Simulation summary

Y<sub>4</sub>Ag<sub>2</sub>ZnGa intermetallic [R-3m, No. 166], +3.38% shear strain between [1-100] and [11-20] / DFT (PBEsol) / near-Fermi-level density of states (DOS, window half-width ≈ 0.2 eV) 0.929 states/eV per atom / ΔE vs. the undeformed cell 2.467 meV per atom / τ 1.061 GPa
UNiGa5 [P4/mmm] / TM (remark: not the ground state) / near-Fermi-level density of states (DOS, window half-width ≈ 0.2 eV) 0.720 states/eV per atom / spin polarisation near the Fermi level 34.98 %
In<sub>4</sub>NAs<sub>3</sub> [Pmm2, No. 25], -0.75% biaxial strain in the (001) plane / vdW-DF3-opt2 / near-Fermi-level density of states (DOS, window half-width ≈ 0.2 eV) 0.054 states/eV per atom
Cu<sub>7</sub>Sn intermetallic [Fm-3m, No. 225] / hybrid DFT (HSE06) / near-Fermi-level density of states (DOS, window half-width ≈ 0.2 eV) 0.211 states/eV per atom
TiCrP8 [C2] / DFT (r2SCAN) (remark: doubtful) / near-Fermi-level density of states (DOS, window half-width ≈ 0.2 eV) 0.305 states/eV per atom / spin polarisation near the Fermi level -61.09 % / maximum atom-resolved spin moment 1.575 μB
Hf<sub>5</sub>MoCo<sub>4</sub> intermetallic [P4/mmm, No. 123] / DFT (r2SCAN) / near-Fermi-level density of states (DOS, window half-width ≈ 0.2 eV) 0.572 states/eV per atom / spin polarisation near the Fermi level 31.49 % / shear modulus (VRH average) 76.83 GPa / isotropic Young's modulus in the Voigt–Reuss–Hill (VRH) scheme 197.6 GPa / C<sub>11</sub> 259.7 GPa / C<sub>12</sub> 110.4 GPa
NiAgPd<sub>2</sub>In<sub>2</sub> intermetallic [P3m1, No. 156] / SCAN+rVV10 / near-Fermi-level density of states (DOS, window half-width ≈ 0.2 eV) 0.419 states/eV per atom
NTe [Cmcm] / r²SCAN+rVV10 / near-Fermi-level density of states (DOS, window half-width ≈ 0.2 eV) 0.225 states/eV per atom / average v<sub>F</sub> 7.935 10⁵ m/s
VCd<sub>3</sub> intermetallic [Pm-3m, No. 221] / DFT (r2SCAN) / near-Fermi-level density of states (DOS, window half-width ≈ 0.2 eV) 0.636 states/eV per atom / average v<sub>F</sub> 4.981 10⁵ m/s / spin polarisation near the Fermi level 23.19 % / shear modulus (VRH average) 25.56 GPa / isotropic Young's modulus in the Voigt–Reuss–Hill (VRH) scheme 68.61 GPa / C<sub>11</sub> 89.40 GPa
A15 Ta / SCAN+rVV10 / near-Fermi-level density of states (DOS, window half-width ≈ 0.2 eV) 1.013 states/eV per atom
gamma-MoC [P-6m2], -1% uniaxial strain along [1-100] / DFT-LDA / near-Fermi-level density of states (DOS, window half-width ≈ 0.2 eV) 0.207 states/eV per atom / average v<sub>F</sub> 5.792 10⁵ m/s / ΔE vs. the undeformed cell 2.114 meV per atom / longitudinal stress in uniaxial tension (+) or compression (−) -6.438 GPa
Ag2IrI6 [R-3] / rVV10 / near-Fermi-level density of states (DOS, window half-width ≈ 0.2 eV) 0.955 states/eV per atom / shear modulus (VRH average) 8.72 GPa / isotropic Young's modulus in the Voigt–Reuss–Hill (VRH) scheme 23.47 GPa / C<sub>11</sub> 47.52 GPa / C<sub>12</sub> 25.86 GPa / C<sub>13</sub> 16.37 GPa
Ti<sub>2</sub>Rh intermetallic [I4/mmm, No. 139], -3% uniaxial strain along [001] / hybrid DFT (HSE06) / near-Fermi-level density of states (DOS, window half-width ≈ 0.2 eV) 0.304 states/eV per atom / average v<sub>F</sub> 5.604 10⁵ m/s / ΔE vs. the undeformed cell 9.634 meV per atom / longitudinal stress in uniaxial tension (+) or compression (−) -6.846 GPa
Nb<sub>3</sub>Ag intermetallic [Pm-3n, No. 223] / HSEsol / near-Fermi-level density of states (DOS, window half-width ≈ 0.2 eV) 1.231 states/eV per atom
barium ruthenium zinc oxide Ba<sub>2</sub>RuZnO<sub>6</sub> [I4/mmm, No. 139], on the lattice of Sr2RuZnO6 / WC / near-Fermi-level density of states (DOS, window half-width ≈ 0.2 eV) 0.509 states/eV per atom / spin polarisation near the Fermi level 82.91 % / maximum atom-resolved spin moment 0.868 μB
Nb<sub>6</sub>Ni<sub>3</sub>Pt intermetallic [Amm2, No. 38], at 8 GPa / vdW-DF-C09 / near-Fermi-level density of states (DOS, window half-width ≈ 0.2 eV) 0.699 states/eV per atom